Calculated properties

formula & symmetry & case & functional & remark & m$_{e}$* [m₀] & expt. \\
\hline
Cd2ZnS2Se & P3m1 & at 1.5 GPa & r2SCAN meta-GGA & - & 0.14 & - \\
SrAu$_{2}$SnSe$_{4}$ & No. 23 & - & mBJ & doubtful & 0.64 & - \\
Cs$_{2}$Ag$_{2}$HfSe$_{4}$ & No. 21 & - & DFT (PBEsol) & - & 0.30 & - \\
BiGa2FeO6 & R3 & - & r2SCAN meta-GGA & not the ground state & 3.79 & - \\
SrCaMgPAs & No. 36 & +3.6% biaxial strain parallel to (100), zero out-of-plane strain & mBEEF & - & 0.43 & - \\
Li$_{3}$AcAs$_{2}$ & No. 164 & - & HSE06 hybrid DFT & - & 0.31 & - \\
BiAlO3 & R3m & - & DFT-LDA & - & 0.32 & - \\
Sr2MgBi2 & Cmc21 & - & DFT (PBEsol) & - & 0.06 & - \\
Ga$_{3}$AlTeSe$_{3}$ & No. 156 & at 1 GPa & rev-vdW-DF2 & - & 0.10 & - \\
Mg$_{2}$Zn$_{4}$Se$_{5}$S & No. 1 & - & DFT (PBEsol) & - & 0.13 & - \\
Al$_{4}$InP$_{2}$Sb$_{3}$ & No. 44 & +0.75% uniaxial strain parallel to [001] & r2SCAN meta-GGA & - & 0.40 & - \\
LiSc$_{2}$BiO$_{6}$ & No. 146 & -2.25% (0001) biaxial strain & r²SCAN+rVV10+SOC & - & 0.76 & - \\
C6H2Br2N2O & P212121 & - & r²SCAN+rVV10 & - & 4.43 & - \\
MgAl$_{2}$O$_{4}$ spinel & No. 227 & - & r2SCAN meta-GGA & - & 0.39 & - \\
TiS$_{3}$ & No. 11 & - & GLLB-SC & - & 0.77 & - \\
C$_{5}$H$_{4}$I$_{2}$OS$_{2}$ & No. 15 & - & HSE06+D3(BJ) & - & 1.05 & - \\
CsCdCoH6 & P312 & at 3 GPa & GLLB-SC & - & 0.90 & - \\
N-Nb$_{2}$O$_{5}$ & - & - & r2SCAN meta-GGA & - & 0.69 & Nb2O5 (α): electron mass = 4 m_e (oxygen-deficient, n-type, Seebeck effect) \\
CaBeSbH & P3m1 & - & TASK & - & 0.45 & - \\
SnS$_{2}$ & - & 2D slab, biaxial in-plane strain ε = -1.2% & DFT-LDA & - & 0.35 & - \\
skippenite (Bi2Se2Te) & R-3m & - & rVV10 & - & 0.11 & - \\
C$_{5}$H$_{4}$F$_{2}$OS$_{2}$ & No. 15 & - & HSE06+D3(BJ) & doubtful & 1.93 & - \\
BeCd$_{3}$SeTe$_{3}$ & No. 38 & - & HSE06 hybrid DFT & - & 0.13 & - \\
CBrN & Pmmn & at 1.5 GPa & rVV10 & - & 0.66 & - \\
Li$_{8}$Se$_{3}$SO$_{16}$ & No. 3 & - & DFT (PBEsol) & - & 0.79 & - \\
RbZn2Cl5 & C2 & - & SOGGA & - & 0.43 & - \\
GaB3N4 & Imm2 & at 4 GPa & r²SCAN+D3(BJ) & - & 0.47 & - \\
Rb$_{2}$CsNbO$_{4}$ & No. 40 & - & DFT-LDA & - & 0.54 & - \\
face-centered cubic Ar & - & - & rVV10 & - & 0.54 & electron mass = 0.45 m_e (solid, from Wannier series of methyl iodide impurity, impurity absorption spectra) \\
CF$_{5}$NS$_{2}$ & No. 2 & +2% (100) biaxial strain & DFT-LDA & doubtful: the cell may not be fully relaxed & 5.71 & - \\
Rb$_{4}$KH$_{5}$ & No. 166 & - & DFT (PBEsol) & doubtful & 0.47 & - \\
Ga$_{4}$AlAs$_{2}$Sb$_{3}$ & No. 44 & - & r2SCAN meta-GGA & - & 0.04 & - \\